Simulation summary

[r2SCAN+rVV10] hydroxylated α-cristobalite SiO2(101) (single silanols, 4.9 OH/nm²), reaction O-H* + SiHMe(OEt)2 → O-SiHMe(OEt)* + EtOH (first ligand exchange), simulation box cross-sectional area: 1.63 nm2 (remark: charges from the smooth valence density): Bader charge QB (reacting H, TS) = 0.66 e, Bader charge QB (reacting Si, TS) = 2.98 e
[r2SCAN+rVV10] otherwise H-covered AlN(0001), reaction C2H5* → H* + C2H4(g) (β-hydride elimination; the group's β H atom goes to a surface Al atom that is two bonds from its site) at two neighbouring top atoms (Al-C2H5 and Al-H), H on three top atoms in four, 1.00 nm² cell: QTAIM (Bader) charge of the reacting H atom at the transition state = -0.74 e
[r2SCAN+rVV10] TiN(111) surface with every next-layer N site taken by O and H bound to one O in three, reaction O-H* + WF6 → O-WF5* + HF (first ligand exchange), slab model with a 0.93 nm² lateral cell: QTAIM (Bader) charge of the reacting H atom at the transition state = 0.73 e, QTAIM (Bader) charge of the reacting W atom at the transition state = 3.13 e, QTAIM (Bader) charge of the reacting F atom at the transition state = -0.75 e
[r2SCAN+rVV10] hydroxylated monoclinic HfO2(001), with 7.6 bridging OH per nm², reaction O-H* + O-SiH(NMe2)2* → (O)2SiH(NMe2)* + HNMe2 (later ligand exchange; following O-H* + SiH(NMe2)3 → O-SiH(NMe2)2* + HNMe2; the grafted Si is bonded to one O of the surface), simulation box cross-sectional area: 1.06 nm2 (remark: charges from the smooth valence density): Bader charge QB (reacting H, TS) = 0.63 e, Bader charge QB (reacting Si, TS) = 2.99 e, Bader charge QB (reacting N, TS) = -1.52 e